| crystal | system | theory | remark | energy of formation for charge state 0 [eV] |
|---|---|---|---|---|
| one added water molecule (whole or as two hydroxyls) in amorphous InGaZnO4 of low density (5.24 g/cm³) | at a site beside a void where it rests at charge 0 as two hydroxyls, with O bonded to Zn at 2.10 Å, Zn at 2.25 Å, In at 2.26 Å, and O bonded to Ga at 1.93 Å, Zn at 1.95 Å, Fermi level at the conduction band minimum, against water vapour | HISS | a learned potential made the glass; not checked against measurements, and a related check on crystals missed; without dispersion; one site in one model | -0.99 |